First-principles data

crystal; symmetry; system; method; remark; result
NiAu5As; #123; -; DFT (LDA); -; "electronic DOS in a window of about ±0.2 eV centered on the Fermi energy 0.549 states/eV per atom; C11 168.9 GPa; C12 136.8 GPa; C13 135.8 GPa; C33 144.1 GPa; C44 41.46 GPa"
In3Cu2Ni; #156; -; DFT-r2SCAN; -; electronic DOS in a window of about ±0.2 eV centered on the Fermi energy 0.331 states/eV per atom
Mn2NpGe2; #139; -; HSE12s; not the ground state; "electronic DOS in a window of about ±0.2 eV centered on the Fermi energy 0.279 states/eV per atom; spin polarisation in the vicinity of the Fermi level -4.39 %; largest on-site spin moment 4.288 Bohr magnetons"
V2NbTiN4; #123; -; HLE17; doubtful: a missing or small moment may come from starting with too little spin, or none; electronic DOS in a window of about ±0.2 eV centered on the Fermi energy 0.844 states/eV per atom
Cu; -; uniaxially strained by +1.5% along [001]; DFT-PBEsol; -; "electronic DOS in a window of about ±0.2 eV centered on the Fermi energy 0.299 states/eV per atom; average band velocity magnitude at EF 10.90 10⁵ m/s; strain-induced change in total energy 0.729 meV atom⁻¹; uniaxial stress (tension positive) 1.413 GPa"
NiCuO2; #98; (100) plane strained biaxially by +3%, remaining dimensions unchanged; DFT (LDA); -; electronic DOS in a window of about ±0.2 eV centered on the Fermi energy 0.731 states/eV per atom
Mo3CAs; #63; (001) biaxial strain, ε = +1.5%; DFT-HSE06; -; "electronic DOS in a window of about ±0.2 eV centered on the Fermi energy 0.584 states/eV per atom; strain-induced change in total energy 7.354 meV atom⁻¹; average in-plane stress (tensile positive) 5.409 GPa"
I; I4/mmm; at 6 GPa; GW (G0W0@PBEsol); -; "electronic DOS in a window of about ±0.2 eV centered on the Fermi energy 0.423 states/eV per atom; average band velocity magnitude at EF 14.07 10⁵ m/s"
Al3CoY3Si2; #189; -; rVV10; -; "electronic DOS in a window of about ±0.2 eV centered on the Fermi energy 0.294 states/eV per atom; Voigt–Reuss–Hill shear modulus 70.62 GPa; isotropic Young's modulus in the Voigt–Reuss–Hill (VRH) scheme 169.7 GPa; C11 164.7 GPa; C12 46.36 GPa; C13 63.53 GPa"
Ni3Li2As; #166; -; DFT-r2SCAN; -; electronic DOS in a window of about ±0.2 eV centered on the Fermi energy 0.485 states/eV per atom
TiAl8; I4/mmm; -; DFT (LDA); -; electronic DOS in a window of about ±0.2 eV centered on the Fermi energy 0.569 states/eV per atom
CoPtFe5Mn; #38; -; DFT-r2SCAN; -; "electronic DOS in a window of about ±0.2 eV centered on the Fermi energy 0.410 states/eV per atom; spin polarisation in the vicinity of the Fermi level -30.07 %; largest on-site spin moment 3.263 Bohr magnetons"
Co2RuTa; #139; (001) biaxial strain, ε = +1.6%; DFT-HSE06; -; "electronic DOS in a window of about ±0.2 eV centered on the Fermi energy 0.485 states/eV per atom; average band velocity magnitude at EF 4.858 10⁵ m/s"
Y5SeP4; #166; constrained to the Sc5SeP4 lattice; DFT-PBEsol; -; electronic DOS in a window of about ±0.2 eV centered on the Fermi energy 0.169 states/eV per atom
Al3Ga2PdLi3; #189; -; DFT (LDA); doubtful; electronic DOS in a window of about ±0.2 eV centered on the Fermi energy 0.283 states/eV per atom
Zn2Pt5Nb; #139; -; DFT-r2SCAN; -; electronic DOS in a window of about ±0.2 eV centered on the Fermi energy 0.369 states/eV per atom
Pd2PtFe2Mn; #12; -; DFT-r2SCAN; -; "electronic DOS in a window of about ±0.2 eV centered on the Fermi energy 0.580 states/eV per atom; spin polarisation in the vicinity of the Fermi level -58.14 %; largest on-site spin moment 4.039 Bohr magnetons"
AuPTe; #8; uniaxially strained by -1.2% along [010]; DFT-PBEsol; doubtful: the k-mesh, or the interpolation on it, may be too coarse; electronic DOS in a window of about ±0.2 eV centered on the Fermi energy 0.312 states/eV per atom
rhombohedral P; -; uniaxially strained by +1% along [1-100]; N12; -; electronic DOS in a window of about ±0.2 eV centered on the Fermi energy 0.143 states/eV per atom
L10 RhV; -; uniaxially strained by +2% along [100]; DFT-PBEsol; -; "electronic DOS in a window of about ±0.2 eV centered on the Fermi energy 1.106 states/eV per atom; average band velocity magnitude at EF 4.265 10⁵ m/s; strain-induced change in total energy 5.086 meV atom⁻¹; uniaxial stress (tension positive) 6.338 GPa"
Cr2La2CSi2; #139; -; BLYP; -; electronic DOS in a window of about ±0.2 eV centered on the Fermi energy 0.828 states/eV per atom
Sn4O5; #12; -; DFT-r2SCAN; -; electronic DOS in a window of about ±0.2 eV centered on the Fermi energy 0.140 states/eV per atom
PtLa2As2; #194; (0001) biaxial strain, ε = -1.5%; DFT-r2SCAN; -; "electronic DOS in a window of about ±0.2 eV centered on the Fermi energy 0.219 states/eV per atom; strain-induced change in total energy 7.551 meV atom⁻¹; average in-plane stress (tensile positive) -2.935 GPa"
Sn3Sb4; #215; at a pressure of 2 GPa; DFT-PBEsol; -; electronic DOS in a window of about ±0.2 eV centered on the Fermi energy 0.192 states/eV per atom
GeSi2C3; #156; -; rev-vdW-DF2; -; electronic DOS in a window of about ±0.2 eV centered on the Fermi energy 0.250 states/eV per atom
Zr2Hf2C3O; #166; at a pressure of 10 GPa; HISS+SOC; -; electronic DOS in a window of about ±0.2 eV centered on the Fermi energy 0.215 states/eV per atom
CuNiRhRu; #35; -; DFT-HSE06; -; "electronic DOS in a window of about ±0.2 eV centered on the Fermi energy 0.755 states/eV per atom; average band velocity magnitude at EF 4.821 10⁵ m/s"
InFeLa2; #123; -; PBEsol+SOC; -; "electronic DOS in a window of about ±0.2 eV centered on the Fermi energy 1.192 states/eV per atom; largest on-site spin moment 1.501 Bohr magnetons; magnitude of the largest atomic orbital magnetic moment 0.059 Bohr magnetons"
double perovskite OsCuBa2O6; -; (001) biaxial strain, ε = -3%; DFT-r2SCAN; -; "electronic DOS in a window of about ±0.2 eV centered on the Fermi energy 0.549 states/eV per atom; spin polarisation in the vicinity of the Fermi level 62.46 %; largest on-site spin moment 1.012 Bohr magnetons"
ScSn2N3; P-3m1; -; DFT-r2SCAN; -; electronic DOS in a window of about ±0.2 eV centered on the Fermi energy 0.131 states/eV per atom
cubic U3Si; -; -; DFT-HSE06; doubtful: the k-mesh, or the interpolation on it, may be too coarse; electronic DOS in a window of about ±0.2 eV centered on the Fermi energy 0.807 states/eV per atom
layered LiNiO2; R-3m; at 2 GPa; DFT-PBEsol; -; "electronic DOS in a window of about ±0.2 eV centered on the Fermi energy 0.594 states/eV per atom; average band velocity magnitude at EF 1.659 10⁵ m/s; spin polarisation in the vicinity of the Fermi level 99.89 %; largest on-site spin moment 0.735 Bohr magnetons"